Crystal, Space group, Case, Method, Remark, ²⁷Al principal hyperfine constant Aii (smallest in magnitude) [MHz], Principal ²⁷Al hyperfine coupling of second-largest magnitude [MHz], Largest-magnitude principal value of the ²⁷Al hyperfine tensor [MHz]
α-Al2O3, R-3c, "Cl on O's site next to a vacancy of Al, charge -1, spin 1/2, about C1 symmetry, nucleus: Al with 6 O at 1.85 to 1.97 Å, 4.0 Å from the atom with the most spin", HSE06, the isotropic part lacks core polarization, 2.52, 2.62, 7.32
aluminum nitride, -, "N_Al, charge -3, spin 1/2, about C1 symmetry, nucleus: Al with 4 N at 1.83 to 1.90 Å, 3.64 Å from the atom with the most spin", HSE06, the isotropic part lacks core polarization, 4.23, 4.67, 5.86
zircon-type hafnium silicate, -, "Al_Si, charge 0, spin 1/2, about Cs symmetry, nucleus: Al with 4 O at 1.70 to 1.82 Å, part of the defect, 1.82 Å from the atom with the most spin", HSE06, "a lower, rearranged state exists; the isotropic part lacks core polarization", -18.7, -22.6, -23.6
monoclinic IGZO, #10, "Al_Ga-N_O pair, Ga and Zn ordered in rows, charge +2, spin 1/2, on the O site with 2 Ga and 2 Zn at a mean 1.99 Å, about Cs symmetry, nucleus: Al with 4 O at 1.76 to 2.04 Å and 1 N at 1.85 Å, part of the defect, 1.85 Å from the atom with the most spin", HSE06, the isotropic part lacks core polarization, -13.2, -15.1, -16.6